The (010) surface of NbPdSi (Pnma) (7.5 Å film) was studied in HSE12s, where its work function φ equals 4.3 eV. The (0001) surface of Ni2InGa2 (P-3m1) (9.7 Å film) was studied in r2SCAN meta-GGA, where its work function φ equals 4.7 eV. The (110) facet of Ir4Sc5Mg (P4/mmm) (8.9 Å slab) was studied in HISS, where its work function φ equals 4.0 eV. The (010) surface of PdAu2Sn4 (C2/m) (10.4 Å film) was studied in HSE06 hybrid DFT, where its work function φ equals 4.5 eV. The (11-20) facet of Y3N2 (R-3m) (3.5 Å slab) was studied in DFT (PBEsol), where its work function φ equals 2.9 eV. The (110) facet of PbNiTh (F-43m) (11.6 Å slab) was studied in HSEsol+SOC, where its work function φ equals 3.6 eV. The (110) facet of PdRhSc2 (P4/mmm) (11.3 Å slab) was studied in r2SCAN+SOC, where its work function φ equals 3.9 eV. Within optB88-vdW, the (100) facet of Al4Cu2Ir2Ru (I-4m2) (6.1 Å slab) is found to have a work function φ of 4.6 eV. The (100) surface of Au4Ag3Sn2 (C2/m) (13.1 Å film) was studied in DFT (PBEsol), where its work function φ equals 4.4 eV. Within r2SCAN+rVV10, the (10-10) surface of Nb2RuCo3 (P63/mmc) (12.4 Å film) is found to have a work function φ of 4.2 eV. Within r2SCAN+rVV10, the (110) facet of CrMoTa4 (P4/mmm) (4.5 Å slab) is found to have a work function φ of 4.7 eV. Within DFT-LDA, the (101) facet of AuPd4Sc5 (P4/mmm) (12.8 Å slab) is found to have a work function φ of 3.4 eV.